Computed values

rhombohedral MgZn4SeTe4 in R3m, rhombohedral (at 4 GPa) was studied in r²SCAN, where its ΔV/V equals -6.807 %.
Within MACE-MPA-0 (machine-learned potential), AlB2-type ZrB2 in P6/mmm (-1% biaxial strain in the (10-10) plane) (remark: without LO-TO splitting) is found to have an ω_max(Γ) of 739 1/cm.
Experimentally, unstrained SnS2 (P-3m1) has an electronic permittivity of 5.7 (along c, infrared reflectivity) and a refractive index of 2.85 (in the basal plane). cubic SnS2 in Fd-3m, cubic (+1.8% shear strain between [001] and [110]) was studied in r²SCAN, where its lowest optical-branch frequency at the BZ center (negative for an imaginary mode) equals 62.69 1/cm, its mean clamped-ion dielectric constant equals 6.375 and its long-wavelength index of refraction (isotropic average) equals 2.525.
Within PBEsol, orthorhombic TiO2 in Pna2_1, orthorhombic (-2% uniaxial strain along [010]) is found to have a longest O–neighbour distance in the first coordination sphere of 1.803 Å and an average lateral strain of 0.871 %.
Within PBEsol, trigonal Ga3AlP4 in P3m1, trigonal is found to have a lowest optical-branch frequency at the BZ center (negative for an imaginary mode) of 62.93 1/cm, a mean phonon thermal conductivity κph at a temperature of 300 K of 57.90 W m-1 K-1, a phonon thermal conductivity perpendicular to the c-axis at room temperature of 64.07 W m-1 K-1 and a lattice thermal conductivity (κxx + κyy + κzz)/3 at room temperature with one isotope per element of 60.15 W m-1 K-1.
tetragonal In2GaP3 in I-4m2, tetragonal was studied in SCAN, where its calculated direct gap Eg,dir equals 1.137 eV.
Within HSE06, tetragonal RbNiSe2 in I-4m2, tetragonal is found to have a calculated VBM–CBM gap of 0.00 eV.
orthorhombic Mo3Ru in Immm, orthorhombic was studied in SevenNet-l3i5 (machine-learned potential), where its cell volume per atom equals 15.5 A^3/atom.
Experimentally, Al0.5In0.5N (alloy, wurtzite, P63mc) has an optical gap of 2.56 eV (film, sputtered on sapphire, degenerate n-type 10^20-10^21 cm-3, Burstein-Moss shifted). Within HSE06, rhombohedral InAlN2 in R-3m, rhombohedral is found to have a calculated VBM–CBM gap of 3.11 eV.
Within PBEsol, trigonal MgSnN2 in P3m1, trigonal is found to have a bulk modulus B0 of 123 GPa.
Within r²SCAN, TaRh2 in Cmcm is found to have a density of states within about 0.2 eV of the Fermi energy of 0.643 states/eV per atom, an isotropically averaged Drude plasma energy of 3.901 eV and an orientationally averaged ρλ figure of merit of 13.81 10⁻¹⁶ Ω m².
Within PET-MAD-S 1.6 (machine-learned potential), orthorhombic HfIrCu in Cmcm, orthorhombic (-0.75% biaxial strain in the (010) plane) is found to have a strain energy of 1.701 meV atom⁻¹ and a mean biaxial stress (tension positive) of -2.186 GPa.